First-principles data

HSE06 with spin–orbit coupling run on trigonal InGeTe3 (P-31m, trigonal), CB electrons finished: peak relaxation-time-normalized power factor at 300 K = 10 ×10¹⁰ W/(m K² s), peak relaxation-time-normalized power factor at 600 K = 30 ×10¹⁰ W/(m K² s), peak relaxation-time-normalized power factor at 900 K = 50 ×10¹⁰ W/(m K² s)
r²SCAN with spin–orbit coupling run on orthorhombic SbO(AsO4) (P212121, orthorhombic), hole-type charge carriers (remark: The holes are so heavy that they may hop rather than move in bands, which the calculation assumes) finished: peak relaxation-time-normalized power factor at 300 K = 10 ×10¹⁰ W/(m K² s), peak relaxation-time-normalized power factor at 600 K = 12 ×10¹⁰ W/(m K² s), peak relaxation-time-normalized power factor at 900 K = 12 ×10¹⁰ W/(m K² s)
r²SCAN with spin–orbit coupling run on monoclinic magnesium niobate (MgNb2O6) (C2/m, monoclinic), CB electrons finished: peak relaxation-time-normalized power factor at 300 K = 36 ×10¹⁰ W/(m K² s), peak relaxation-time-normalized power factor at 600 K = 54 ×10¹⁰ W/(m K² s), peak relaxation-time-normalized power factor at 900 K = 57 ×10¹⁰ W/(m K² s)
HSE06 with spin–orbit coupling run on monoclinic C6H18O8P2Zn (C2/c, monoclinic), CB electrons finished: peak relaxation-time-normalized power factor at 300 K = 5.7 ×10¹⁰ W/(m K² s), peak relaxation-time-normalized power factor at 600 K = 12 ×10¹⁰ W/(m K² s), peak relaxation-time-normalized power factor at 900 K = 16 ×10¹⁰ W/(m K² s)